DFT results

When trigonal ZnInGeN3 [P3m1, No. 156] is calculated with DFT-r2SCAN, the calculated density is 6.20 g cm⁻³, the energy relative to the most stable decomposition products is 262 meV atom⁻¹, the E_coh is 3.68 eV atom⁻¹ and the DOS at EF is 0.06 per eV per atom. When cubic CuCoO2 [I2_13, No. 199] is calculated with r²SCAN+U, the calculated density is 3.93 g cm⁻³ and the energy relative to the most stable decomposition products is 366 meV atom⁻¹. We ran DFT-r2SCAN on monoclinic K2AgMg4Ga4NOF24 [Pm, No. 6] and found that its calculated density is 3.27 g cm⁻³, its energy relative to the most stable decomposition products is 20 meV atom⁻¹ and its E_coh is 4.34 eV atom⁻¹. When tetragonal LaTi4Pd2 [P4/nmm, No. 129] is calculated with DFT-r2SCAN, the calculated density is 6.52 g cm⁻³, the energy relative to the most stable decomposition products is 103 meV atom⁻¹, the E_coh is 4.74 eV atom⁻¹ and the DOS at EF is 0.94 per eV per atom. When cubic TiMnFeAl [F-43m, No. 216] is calculated with DFT-r2SCAN, the calculated density is 6.07 g cm⁻³ and the E_coh is 4.29 eV atom⁻¹. We ran DFT-r2SCAN on orthorhombic Co2PtCu2 [Pmma, No. 51] and found that its calculated density is 12.11 g cm⁻³, its energy relative to the most stable decomposition products is 45 meV atom⁻¹, its E_coh is 4.66 eV atom⁻¹ and its DOS at EF is 0.57 per eV per atom. We ran r²SCAN+rVV10 on tetragonal Ru3AlSb4 [P4/nmm, No. 129] and found that its calculated density is 8.78 g cm⁻³, its energy relative to the most stable decomposition products is 204 meV atom⁻¹, its E_coh is 4.57 eV atom⁻¹ and its DOS at EF is 0.41 per eV per atom. When orthorhombic Ba2OsC2 [Immm, No. 71] is calculated with DFT-r2SCAN, the calculated density is 7.64 g cm⁻³, the energy relative to the most stable decomposition products is 260 meV atom⁻¹, the E_coh is 5.32 eV atom⁻¹ and the DOS at EF is 0.25 per eV per atom. When CrCo6Ga [Fm-3m] is calculated with DFT-r2SCAN, the calculated density is 8.73 g cm⁻³, the E_coh is 4.24 eV atom⁻¹ and the DOS at EF is 0.971 per eV per atom. We ran DFT-r2SCAN on triclinic AuInHfO5 [P1, No. 1] and found that its calculated density is 8.65 g cm⁻³, its energy relative to the most stable decomposition products is 43 meV atom⁻¹ and its E_coh is 5.32 eV atom⁻¹. When tetragonal Ni2OsO4 [I4_1/amd, No. 141] is calculated with r²SCAN+U, the calculated density is 8.59 g cm⁻³ and the energy relative to the most stable decomposition products is 268 meV atom⁻¹. We ran DFT-r2SCAN on monoclinic LaNbO3 [P2_1, No. 4] and found that its calculated density is 6.58 g cm⁻³, its energy relative to the most stable decomposition products is -6 meV atom⁻¹ and its E_coh is 7.02 eV atom⁻¹. When Y2GeO [I-42d] is calculated with DFT-r2SCAN, the calculated density is 5.23 g cm⁻³, the energy relative to the most stable decomposition products is 305 meV atom⁻¹ and the E_coh is 5.64 eV atom⁻¹. We ran r²SCAN+rVV10 on trigonal InC2 [P-3, No. 147] and found that its calculated density is 5.03 g cm⁻³, its energy relative to the most stable decomposition products is 37 meV atom⁻¹, its E_coh is 5.98 eV atom⁻¹ and its DOS at EF is 0.18 per eV per atom. When MgHfAl [Pmmn] is calculated with DFT-r2SCAN, the calculated density is 6.54 g cm⁻³, the energy relative to the most stable decomposition products is 144 meV atom⁻¹, the E_coh is 4.06 eV atom⁻¹ and the DOS at EF is 0.45 per eV per atom. When rhombohedral Bi2Sb2PoSe2 [R-3m, No. 166] is calculated with r²SCAN+D4, the calculated density is 7.71 g cm⁻³, the energy relative to the most stable decomposition products is 61 meV atom⁻¹ and the DOS at EF is 0.04 per eV per atom.